Simulation summary

Task: estimate the revPBE result for ScCu2InO4 in P2/m (-0.5% biaxial strain in the (001) plane) (remark: doubtful).
Answer: directional harmonic mean hole mass ⟨1/m_h*⟩⁻¹ 4.463 m0

Q: What does PBE+D3(BJ) give for 2H delafossite AgAlO₂ (+1.5% biaxial strain in the (0001) plane, other dimensions held) (remark: doubtful)?
A: The directional harmonic mean hole mass ⟨1/m_h*⟩⁻¹ is 2.442 m0.

Task: estimate the DFT (PBE) result for cubic SrHfO₃ in Pm-3m (at 3 GPa) (remark: doubtful).
Answer: directional harmonic mean hole mass ⟨1/m_h*⟩⁻¹ 1.242 m0

Q: What does PBE+D3 give for ilmenite NaBiO3 in R-3 (+3.6% shear strain between [11-20] and [1-100]) (remark: doubtful)?
A: The directional harmonic mean hole mass ⟨1/m_h*⟩⁻¹ is 7.142 m0.